Computed values

* B1 cadmium selenide: SCAN mean density of states in a window of roughly ±0.4 eV centred on EF 0.280 states/eV per atom
* orthorhombic Hf4PdCu [Cmmm, no. 65]: MACE-MPA-0 (machine-learned potential) bulk modulus 131 GPa
* monoclinic Y2Hf4C3N3 [P2/m, no. 10], 1 + 1 superlattice: r2SCAN-L mean density of states in a window of roughly ±0.4 eV centred on EF 0.157 states/eV per atom
* tetragonal CdHgTe2 [P4/nmm, no. 129], 4 + 4 superlattice: r2SCAN meta-GGA mean density of states in a window of roughly ±0.4 eV centred on EF 0.480 states/eV per atom
* tetragonal La2Pt2CuAuZn4 [P-4m2, no. 115], 1 + 1 superlattice: PET-OMAD-S (machine-learned potential) (remark: doubtful: it relaxed to a cell whose proportions differ from the given one's by over 8%) volume per atom 18.8 Å³ per atom
* tetragonal Zr2Ti2Mn3Rh [P4mm, no. 99], 2 + 2 superlattice: DFT (PBEsol) (remark: doubtful: two programs disagree under PBEsol) index of refraction at 589 nm 4.121, extinction coefficient at 589 nm 3.878
* rhombohedral Ca4Co3Ir3Pb2 [R-3m, no. 166], 1 + 1 superlattice: DFT (PBEsol) volume per atom 18.7 Å³ per atom
* trigonal VMoWSi3C6 [P3m1, no. 156], 2 + 2 superlattice: DFT (PBEsol) volume per atom 11.2 Å³ per atom
* hexagonal HfNbCS [P-6m2, no. 187]: DFT (PBEsol) volume per atom 13.9 Å³ per atom
* orthorhombic Rb2Pt3Se2S2 [Fmm2, no. 42], 1 + 1 superlattice: WC calculated E_gap 1.14 eV
* GaTeSiAs, two-dimensional structure, two layers, turned 180°, Te over As: SevenNet-0+D3(BJ) (machine-learned potential) bilayer binding energy 0.226 J m⁻²
* hexagonal InSn [P-6m2, no. 187], 3 + 3 superlattice: vdW-DF3-opt1 mean density of states in a window of roughly ±0.4 eV centred on EF 0.548 states/eV per atom
* ScGaInAlN4 [Pm], 1 + 1 superlattice: HSE06 hybrid DFT (remark: doubtful: the cells may differ in a second way, such as a distortion that only some of them made, so their differences needn't come from the stated change) calculated E_gap 2.83 eV
* orthorhombic Hf2TiN [Cmmm, no. 65]: HSE06 hybrid DFT E_f -0.83 eV/atom
* hexagonal Cu6InSn [P-6m2, no. 187], 1 + 1 superlattice: HSE06 hybrid DFT (remark: doubtful: it includes the strain energy of another functional's geometry) E_f -0.06 eV/atom
* Ba2AgAuIn [Pmmm], 1 + 1 superlattice: r2SCAN meta-GGA E_f -0.56 eV/atom
* bcc tungsten: r2SCAN meta-GGA bulk modulus 320 GPa; vs observed: bulk modulus = 311 GPa (bcc)
* monoclinic CoPdGe2 [P21/c, no. 14], 2 + 2 superlattice: r2SCAN meta-GGA E_f -0.26 eV/atom
* Ta2MoFe [P4/mmm]: r2SCAN meta-GGA net magnetization 0.24 μB per atom
* orthorhombic MnNi5 [Amm2, no. 38]: HISS calculated E_gap 0.00 eV
* hexagonal lithium borocarbide [P63/mmc, no. 194]: SevenNet-l3i5 (machine-learned potential) volume per atom 7.7 Å³ per atom
* Au3InBiSb [Cmme], 2 + 2 superlattice: SG4 mean density of states in a window of roughly ±0.4 eV centred on EF 0.464 states/eV per atom
* cubic Be4CoAl [F-43m, no. 216]: HSE06 hybrid DFT optical absorption threshold at 10 per micron 1.197 eV, reflectivity at 589 nm 47.77 %, index of refraction at 589 nm 4.416, extinction coefficient at 589 nm 2.119, index of refraction at 193 nm 2.009, extinction coefficient at 193 nm 2.580
* cubic nickel digermanide [Fm-3m, no. 225]: DFT (PBEsol) calculated E_gap 0.00 eV